{"compound": "Ti3Mo3Al2C4", "space_group": "P3m1", "method": "DFT (PBEsol)", "formation energy [eV atom⁻¹]": -0.53}
{"compound": "SrPbZrSnO6", "space_group": "Pm", "method": "SevenNet-l3i5 (machine-learned potential)", "formation energy [eV atom⁻¹]": -2.30}
{"compound": "SnSi2", "space_group": "I4/mmm", "method": "PET-OMAD-S (machine-learned potential)", "formation energy [eV atom⁻¹]": 0.31}
{"compound": "SnPtTe4", "space_group": "P-3m1", "method": "WC", "remark": "doubtful: it includes the strain energy of another functional's geometry", "formation energy [eV atom⁻¹]": -0.21}
{"compound": "Na3AsSe4", "space_group": "P-421c", "method": "DFT (PBE)", "formation energy [eV atom⁻¹]": -0.70}
{"compound": "ScLuIn2O6", "space_group": "I-42m", "method": "r2SCAN meta-GGA", "formation energy [eV atom⁻¹]": -2.36}
{"compound": "NbRuRhCo", "space_group": "Pmmm", "method": "r2SCAN meta-GGA", "remark": "doubtful: it includes the strain energy of another functional's geometry", "formation energy [eV atom⁻¹]": -0.23}
{"compound": "ZrSiO4", "space_group": "F222", "method": "SevenNet-0+D3(BJ) (machine-learned potential)", "formation energy [eV atom⁻¹]": -2.94, "experiment": "ZrSiO4 (phase not stated): formation enthalpy -2033.4 kJ/mol (298 K)"}